When Ba2Sr5 (C2/c, No. 15) is calculated with r2SCAN meta-GGA, the E_form is -0.05 eV per atom.

We ran r2SCAN+rVV10 on C6H6O5S (P2_1/c, No. 14) and found that its E_form is -0.49 eV per atom.

We ran r2SCAN+rVV10 on C2H5CdN3O5S (P-1, No. 2) and found that its E_form is -0.77 eV per atom.

We ran r2SCAN meta-GGA on Co8NiSi4B2 (I-42m, No. 121) and found that its E_form is -0.36 eV per atom.

We ran r2SCAN meta-GGA on FrPdAtO6 (P312) and found that its E_form is -0.57 eV per atom.

We ran r2SCAN+U on V(CO3)2 (C2/c, No. 15) and found that its E_form is -1.72 eV per atom.

We ran r2SCAN meta-GGA on Ca8Pd2Bi (C2/m) and found that its E_form is -0.47 eV per atom.

When C16H12N2 (P2_1/c, No. 14) is calculated with r2SCAN+rVV10, the E_form is 0.05 eV per atom.

When BaCu(PO4)Cl (P2_12_12_1, No. 19) is calculated with r2SCAN+U, the E_form is -2.42 eV per atom.

When Zr3NbCo8 (R3m, No. 160) is calculated with r2SCAN meta-GGA, the E_form is -0.16 eV per atom.

When ZnGa4Sn (P6/mmm) is calculated with r2SCAN meta-GGA, the E_form is 0.21 eV per atom.

When Cs4Pu3O10 (P-1, No. 2) is calculated with r2SCAN+U, the E_form is -2.56 eV per atom.

When PmSnSbO6 (P-31c, No. 163) is calculated with r2SCAN meta-GGA, the E_form is -2.33 eV per atom.

When CaY2F8 (Cm) is calculated with r2SCAN meta-GGA, the E_form is -4.37 eV per atom.

We ran r2SCAN meta-GGA on YbMn6Ge6 (Amm2, No. 38) and found that its E_form is -0.26 eV per atom.

We ran r2SCAN+rVV10 on NpSe3 (P2_1/m, No. 11) and found that its E_form is -1.24 eV per atom.

We ran r2SCAN meta-GGA on Cr3Ir2N (P4_132, No. 213) and found that its E_form is -0.28 eV per atom.

We ran r2SCAN+U on Ca2FeNbO6 (P21/c) and found that its E_form is -2.94 eV per atom.

When Ca3Ag8Zn3 (Immm) is calculated with r2SCAN meta-GGA, the E_form is -0.20 eV per atom.

When Ba4AlNbO8 (P2_1/c, No. 14) is calculated with r2SCAN meta-GGA, the E_form is -3.15 eV per atom.

When Ni2FePaO6 (R3, No. 146) is calculated with r2SCAN+U, the E_form is -2.23 eV per atom.

When MgMnCu4Al2 (I4_1/amd, No. 141) is calculated with r2SCAN meta-GGA, the E_form is -0.20 eV per atom.

We ran r2SCAN meta-GGA on Ac2PaN4 (Pbam, No. 55) and found that its E_form is -1.46 eV per atom.

When MgRh2Ge (P4/mmm) is calculated with r2SCAN meta-GGA, the E_form is -0.62 eV per atom.

When Cr4ZnGeN2 (P-6m2) is calculated with r2SCAN meta-GGA, the E_form is -0.35 eV per atom.

When RuRh6Pd (P4/mmm) is calculated with r2SCAN meta-GGA, the E_form is 0.03 eV per atom.

We ran r2SCAN+rVV10 on BaCeAgSeS2 (Cmcm) and found that its E_form is -1.86 eV per atom.

When Zn4MnO5 (Cm, No. 8) is calculated with r2SCAN+U, the E_form is -1.75 eV per atom.

We ran r2SCAN meta-GGA on Sc2Pt2Zn15 (R-3m, No. 166) and found that its E_form is -0.33 eV per atom.

When Sc3AgZn8 (P3m1, No. 156) is calculated with r2SCAN meta-GGA, the E_form is -0.33 eV per atom.

We ran r2SCAN meta-GGA on BiMoO4F (P2_1/c, No. 14) and found that its E_form is -2.05 eV per atom.

We ran r2SCAN meta-GGA on Sr3Mg7Pt4 (C2/m, No. 12) and found that its E_form is -0.67 eV per atom.